Calculations on CdTi₂Si (space group I4/mmm) with DFT-PBEsol yield a ρ of 6.171 g/cm^3, a mean nearest-neighbour distance of 2.741 Å, a lattice parameter a of 8.014 Å and a c-axis lattice parameter of 7.919 Å.

Calculations on ordered SnS₀.₅Se₀.₅ (space group Cm) with DFT-PBEsol yield a ρ of 5.876 g/cm^3, a mean nearest-neighbour distance of 2.673 Å, a lattice parameter a of 8.573 Å, a unit cell dimension b of 8.140 Å, a c-axis lattice parameter of 11.29 Å and a β angle of the conventional unit cell of 90.20 degrees.

Calculations on W₄NS (space group I4̄m2) with DFT-PBE yield a ρ of 15.47 g/cm^3, a mean nearest-neighbour distance of 2.226 Å, a lattice parameter a of 4.588 Å, a c-axis lattice parameter of 7.971 Å and a mean distance between the nitrogen site and the 6 closest atoms of 2.260 Å.

With DFT-PBEsol, we obtain for CoHfSi (space group F4̄3m) (biaxially strained by -2.25% in the (110) plane) a ρ of 9.630 g/cm^3, a mean nearest-neighbour distance of 2.420 Å, a shortest Co–neighbor distance in the first coordination shell of 2.405 Å, a d_max from Co to its first coordination shell of 2.514 Å and a perpendicular strain ε⊥ along the (110) normal of 2.495 %.

Calculations on Sn₂WS₆ (space group P3̄m1) with rVV10 yield a ρ of 5.167 g/cm^3, a mean nearest-neighbour distance of 2.558 Å, a lattice parameter a of 3.603 Å, a c-axis lattice parameter of 17.54 Å and a mean distance between the tungsten site and the 6 closest atoms of 2.504 Å.

Calculations on defect chalcopyrite HgGa2S4 (space group I-4) with DFT (r2SCAN) yield a ρ of 4.857 g/cm^3, a mean nearest-neighbour distance of 2.327 Å, a lattice parameter a of 5.586 Å, a c-axis lattice parameter of 10.26 Å and a mean distance between the sulfur site and the 3 closest atoms of 2.379 Å. In the lab, it shows a density of 5 g/cm³ (defect chalcopyrite) and a = 5.507, c = 10.23 Å (tetragonal).

With rev-vdW-DF2, we obtain for FeVN2Cl2 (space group P-6m2) a ρ of 3.722 g/cm^3, a mean nearest-neighbour distance of 2.045 Å, a lattice parameter a of 3.172 Å, a c-axis lattice parameter of 10.53 Å and a mean distance between the iron site and the 6 closest atoms of 2.415 Å.

With DFT-PBEsol, we obtain for GaPd₂La₂As (space group Imm2) a ρ of 7.873 g/cm^3, a mean nearest-neighbour distance of 2.710 Å, a lattice parameter a of 4.097 Å, a unit cell dimension b of 4.196 Å, a c-axis lattice parameter of 15.59 Å and a mean distance between the palladium site and the 3 closest atoms of 2.499 Å.

Calculations on ScY2InO6 (space group R3) with DFT-PBE yield a ρ of 5.303 g/cm^3, a mean nearest-neighbour distance of 2.144 Å, a lattice parameter a of 5.640 Å, a c-axis lattice parameter of 14.79 Å and a mean distance between the yttrium site and the 6 closest atoms of 2.300 Å.

Calculations on MoTiHf₂Si₄ (space group Pmm2) with DFT-PBE yield a ρ of 7.794 g/cm^3, a mean nearest-neighbour distance of 2.648 Å, a lattice parameter a of 3.564 Å, a unit cell dimension b of 7.734 Å, a c-axis lattice parameter of 4.740 Å and a mean distance between the molybdenum site and the 10 closest atoms of 2.770 Å.

Calculations on Bi₂TaSbO₁₀ (space group P4mm) with DFT-PBEsol yield a ρ of 5.031 g/cm^3, a mean nearest-neighbour distance of 1.953 Å, a lattice parameter a of 5.448 Å, a c-axis lattice parameter of 9.794 Å and a mean distance between the bismuth site and the 5 closest atoms of 2.026 Å.

With DFT-PBEsol, we obtain for Tl2InI3 (space group Cmmm) a ρ of 7.163 g/cm^3, a mean nearest-neighbour distance of 3.562 Å, a lattice parameter a of 5.824 Å, a unit cell dimension b of 17.48 Å, a c-axis lattice parameter of 4.118 Å and a mean distance between the iodine site and the 8 closest atoms of 3.567 Å.